Calculated properties

Calculations on diffusion of the pair of substitutional In and a vacancy on Al sites along the Σ5 (210)[001] symmetric tilt grain boundary in L12 Al3Sc with r2SCAN (remark: not checked against measurements) yield an energy change on moving the defect from bulk Al$_3$Sc to the boundary (negative if energetically favourable) of -1.28 eV.

With PBEsol, we obtain for diffusion of the interstitial N along the coincidence interface of Al3Sc(111) with Ru(0001) (matched at 3:13 surface cells, rotated by 16.1°, Ru strained by 2.7% and 2.7%) (remark: the same calculation in r2SCAN missed its lab check; an idealized interface) an energy change on moving the defect from bulk Al$_3$Sc to the boundary (negative if energetically favourable) of -0.62 eV.

Calculations on diffusion of the pair of substitutional S and a vacancy on Al sites along the coincidence interface of Al3Sc(111) with Ta-terminated WC-type TaN(0001) (matched at 1:4 surface cells, rotated by 0°, TaN strained by -1.6% and -1.6%) with PBEsol (remark: the same calculation in r2SCAN missed its lab check; an idealized interface) yield an energy change on moving the defect from bulk Al$_3$Sc to the boundary (negative if energetically favourable) of -0.11 eV.

With RPBE, we obtain for diffusion of the Sc self-interstitial along the coincidence interface of Al3Sc(111) with N-terminated wurtzite AlN(000-1) (matched at 4:13 surface cells, rotated by 13.9°, AlN strained by 3.2% and 3.2%) (remark: the same calculation in r2SCAN missed its lab check; an idealized interface; the defect's lowest form includes an antisite, and might come apart) an energy change on moving the defect from bulk Al$_3$Sc to the boundary (negative if energetically favourable) of -3.69 eV.